With r2SCAN+rVV10 on rescaled PBEsol geometries, we obtain for the open step along [11-2] on the (111) surface of NiSi2 (fluorite structure, unreconstructed, terrace ending in a whole Si-Ni-Si layer, one layer high, from the vicinal (375) surface with terraces 9.5 Å wide, second lowest-energy edge termination in PBEsol at midway chemical potentials, whose least coordinated atom is Si with 5 neighbours, stoichiometric) (remark: such dipoles came out smaller than the few measured ones) a step-induced dipole moment μ per edge repeat (μ > 0 lowers the work function) of -0.427 D.
Calculations on the ledge along [001] on the (110)-oriented surface of iridium (Ir) [Fm-3m, no. 225] (unreconstructed, one layer high, from the vicinal (430) surface with terraces 9.5 Å wide) with GGA-PBEsol (remark: rough, as it depends on the slab's thickness; such dipoles came out smaller than the few measured ones) yield a step-induced dipole moment μ per edge repeat (μ > 0 lowers the work function) of 0.018 D.